Calculations on FePdCo2 [I4/mmm] (+2.4% (001) biaxial strain) with EAM (force field) yield a strain energy per atom of 3.215 meV per atom and an average in-plane normal stress (+ tensile, − compressive) of 1.353 GPa.
With MACE-MPA-0 (machine-learned potential), we obtain for MgY2Te4 [P-6m2] (+2% equibiaxial strain in (0001), other strain components zero) a strain energy per atom of 6.752 meV per atom and an average in-plane normal stress (+ tensile, − compressive) of 1.266 GPa.
Calculations on MgSc2Ga2 [P4/mbm] (+1.5% (001) biaxial strain) with PBEsol (remark: doubtful) yield a strain energy per atom of 1.622 meV per atom.
With bond-order (force field), we obtain for Cd2ZnTe3 [Imm2] (-3% (010) biaxial strain) a strain energy per atom of 13.67 meV per atom and an average in-plane normal stress (+ tensile, − compressive) of -2.262 GPa.
With SevenNet-l3i5 (machine-learned potential), we obtain for In2GaP2Bi [P3m1] (-0.5% (0001) biaxial strain) a strain energy per atom of 0.399 meV per atom and an average in-plane normal stress (+ tensile, − compressive) of -0.452 GPa.
With GFN1-xTB (tight binding), we obtain for RuO2 [P42/mnm] (+2.4% biaxial strain in the (001) plane, other dimensions held) a strain energy per atom of 14.96 meV per atom and an average in-plane normal stress (+ tensile, − compressive) of 8.021 GPa.
Calculations on WO3 [Pm-3m] (-0.5% uniaxial strain along [110]) with r²SCAN yield a strain energy per atom of 0.307 meV per atom and a σ (uniaxial, tension positive) of -1.226 GPa.
With EAM (force field), we obtain for B2 nickel monoaluminide [Pm-3m] (-1.6% (110) biaxial strain) a strain energy per atom of 6.286 meV per atom and an average in-plane normal stress (+ tensile, − compressive) of -5.774 GPa.
With PET-OMat-S (machine-learned potential), we obtain for MnZn2Te3 [Cm] (+1.6% [100] uniaxial strain, lateral dimensions fixed) a strain energy per atom of 1.600 meV per atom and a σ (uniaxial, tension positive) of 1.048 GPa.
Calculations on InGa4AlP6 [R3] (+2% (0001) biaxial strain) with MACE-MPA-0 (machine-learned potential) yield a strain energy per atom of 8.786 meV per atom and an average in-plane normal stress (+ tensile, − compressive) of 3.118 GPa.
Calculations on Hf2V2Si3Ge [Pm] (+1.6% (001) biaxial strain) with r²SCAN (remark: doubtful) yield a strain energy per atom of 6.402 meV per atom.
With PET-MAD-S 1.6+D3(BJ) (machine-learned potential), we obtain for ZrSnS2Se2 [P3m1] (-1% [1-100] uniaxial strain) a strain energy per atom of 0.800 meV per atom and a σ (uniaxial, tension positive) of -1.096 GPa.
With PET-OMAD-S (machine-learned potential), we obtain for Ta5NbN6 [P-6] (-2.4% [11-20] uniaxial strain) a strain energy per atom of 7.732 meV per atom and a σ (uniaxial, tension positive) of -8.982 GPa.
Calculations on alpha-PbO2-type titanium dioxide (+1% (010) biaxial strain) with PBEsol yield a strain energy per atom of 2.107 meV per atom and an average in-plane normal stress (+ tensile, − compressive) of 3.632 GPa.
With SevenNet-l3i5 (machine-learned potential), we obtain for CaCdZnO3 [P3m1] (-3% (0001) biaxial strain) a strain energy per atom of 10.69 meV per atom and an average in-plane normal stress (+ tensile, − compressive) of -3.761 GPa.
With PET-OMat-S (machine-learned potential), we obtain for Sr2MoCrO6 [P4/mmm] (-1% biaxial strain in the (001) plane) (remark: not the ground state) a strain energy per atom of 2.477 meV per atom and an average in-plane normal stress (+ tensile, − compressive) of -3.173 GPa.